Simulation summary

crystal; space group; system; theory; remark; result
single K adatom on freestanding monolayer graphene with a divacancy edged by 4 alternating N and O dopants; -; -; RPBE on r2SCAN+rVV10 geometries; the same calculation in r2SCAN+rVV10 missed its lab check; "maximum binding energy over all sites, relative to the free atom (positive = bound) 1.94 eV; energy relative to an adatom on the pristine sheet at its deepest site -1.06 eV"
oxygen vacancy near the a-HfO2/a-InGaZnO4 interface; -; 1.1 Å into the amorphous HfO2 from interface 1, total charge 0, reaction: the O vacancy + H2 → 2 H on its cations; RPBE; "one path at one site in one model; may include a change elsewhere in the stack; not checked against measurements"; final-state energy on the reaction path, measured from the unreacted neutral site and isolated H2 -0.72 eV
O2 on an otherwise clean Ni(111) surface; -; adsorbed without dissociation, 1.20/nm²; r2SCAN+rVV10; at best metastable, as a reacted form is lower in r2SCAN+rVV10; "length of the shortest adsorbate-to-surface O-Ni bond 1.82 Å; largest change in oxygen-oxygen bond length on adsorption 0.249 Å"
gaseous VF3⁺; -; doublet, cation of: vanadium trifluoride; ωB97X-D3(BJ); -; "harm. freq. (mode 1/6, ascending) 133 cm-1; harm. freq. (mode 2/6, ascending) 196 cm-1; harm. freq. (mode 3/6, ascending) 204 cm-1; harm. freq. (mode 4/6, ascending) 830 cm-1; harm. freq. (mode 5/6, ascending) 906 cm-1; harm. freq. (mode 6/6, ascending) 908 cm-1"
CH2/hydroxylated m-ZrO2(-111), bridging OH density 4.5 nm⁻²; -; adsorbed without dissociation, 0.75/nm²; ωB97M-V//r2SCAN+rVV10; not checked against measurements; adsorption energy, defined as E(adsorbate/surface) − E(surface) − E(free adsorbate) -2.80 eV
the aqueous conversion of [Zn(NH2OH)2(H2O)4]²⁺ (octahedral, singlet, ligand bound by 1 O on N and 1 amine N, protonated at O on N and amine N) to [Zn(NH2OH)2(H2O)4]²⁺ (octahedral, singlet, ligand bound by 1 O on NH and 1 amine N, protonated at O on N and coordinated O on N); -; ligand, in any protonation state: hydroxylamine; ωB97M-V/SMD//B3LYP-D4 with no outer waters; "not checked against measurements; a structure keeps a stray imaginary mode"; standard ΔG at 25 °C 19.9 kJ mol⁻¹
zinc-blende boron monophosphide; No. 216; Sb_B, charge q = 0, n_def = 1×10²⁰ cm⁻³; PBEsol (partly with r2SCAN force constants) + T-matrix and Boltzmann transport; "the same calculation in r2SCAN missed its lab check; rough, as its electronic state depends on the k-points"; "lattice contribution to the thermal conductivity at 200 K 169 W/mK; lattice contribution to the thermal conductivity at 400 K 107 W/mK; lattice contribution to the thermal conductivity at 600 K 83.6 W/mK"
amorphous SiO2 with 4.1 OH per nm²; -; band of the symmetric C-H stretch of CH3 bonded to N (3 modes per cell) at the reacting site before the step O-H* + O-Hf(NEtMe)3* → (O)2Hf(NEtMe)2* + HNEtMe (earlier: Hf(NEtMe)4 binds at O-H and loses NEtMe as HNEtMe), 1.5 nm² cell; PBEsol; "not checked against measurements; one small patch, and a learned potential made the glass"; absolute IR intensity A per cell (E-field perpendicular to the surface) 10 km/mol
SiHN(C(CH3)(NCH3))(CH3)* → Me-amd* + SiH* on the Si-terminated NiSi2(111) surface; -; Me-amd: N,N'-dimethylacetamidinate; r2SCAN+rVV10//rev-vdW-DF2; not checked against measurements; ΔE of reaction with adsorbates at infinite separation 0.07 eV
NiSi(010) (clean surface, Pnma indexing, b = shortest axis); -; "surface Ni atom (bonded to 4 Si, and to C of the adsorbate; 0.1 Å below the adsorbate-free surface's top heavy atom) beside intact adsorbed CF, surface coverage 0.89 nm⁻²"; PBEsol ΔSCF on r2SCAN+rVV10 geometries; "its lab check passed, but had no case like this; the thin slab distorts; the surface is metastable, as it has a lower form; a bond of the surface opens"; Ni 2p3/2 CLS relative to the substrate component -0.65 eV
single Cu adatom on W(110) with 0.25 ML Ru substituted into the top layer; -; -; r2SCAN+rVV10; the added element's arrangement is assumed; "nearest Ru neighbor distance at the minimum-energy binding site 2.46 Å; vertical distance above the outermost atom of the clean surface, at the minimum-energy site 1.77 Å; Bader charge in the ground-state adsorption site -0.17 e; absolute value of the Hirshfeld-projected spin moment on the adatom, most stable site 0.00 Bohr magnetons"
cleavage of fluorine from surface-bound SiHF, with SiH and F both staying adsorbed, on TaSi2(10-12) terminated by silicon; -; -; harmonic transition-state theory on RPBE//rev-vdW-DF2; the surface itself rearranges; "log10 of the rate constant of the forward reaction in s⁻¹ at 200 °C 5.7; log10 of the rate constant of the forward reaction in s⁻¹ at 300 °C 6.9; log10 of the rate constant of the forward reaction in s⁻¹ at 400 °C 7.8; log10 of the backward rate constant in site⁻¹ s⁻¹ at 300 °C and unit coverages 5.8"